Computed values

SrCuSeF (P4/nmm), Cr at the Cu position, in the growth limit that most favours this defect; r2SCAN with HSE06 band edges; defect formation energy of the +2 charge state for EF at the valence band edge 1.14 eV; defect formation energy of the +1 charge state for EF at the valence band edge 0.76 eV; defect formation energy of the 0 charge state for EF at the valence band edge 1.57 eV; defect formation energy of the -1 charge state for EF at the valence band edge 4.12 eV
Zn4TeSe3 (P-43m), Te-on-Zn antisite defect, in the growth limit that most favours this defect; r2SCAN+rVV10 with HSE06 band edges; defect formation energy of the +3 charge state for EF at the valence band edge 2.02 eV; defect formation energy of the +2 charge state for EF at the valence band edge 1.14 eV; defect formation energy of the +1 charge state for EF at the valence band edge 1.52 eV; defect formation energy of the 0 charge state for EF at the valence band edge 2.25 eV; defect formation energy of the -1 charge state for EF at the valence band edge 3.87 eV; defect formation energy of the -2 charge state for EF at the valence band edge 5.68 eV
P2TeS6 (R3), F on S's site, site 9b at 0 0.68 0.14, in the growth that favours it most; r2SCAN+rVV10 with HSE06 band edges; defect formation energy of the +1 charge state for EF at the valence band edge -0.01 eV; defect formation energy of the 0 charge state for EF at the valence band edge 0.94 eV; defect formation energy of the -1 charge state for EF at the valence band edge 2.29 eV
PbSnTe2 (R3m), Te vacancy, Wyckoff site 3a, (x, y, z) = (0, 0, 0.77), atomic chemical potentials minimizing the defect formation energy; r2SCAN+rVV10 with HSE06 band edges (remark: further charges may be stable); defect formation energy of the +2 charge state for EF at the valence band edge 1.01 eV; defect formation energy of the 0 charge state for EF at the valence band edge 1.65 eV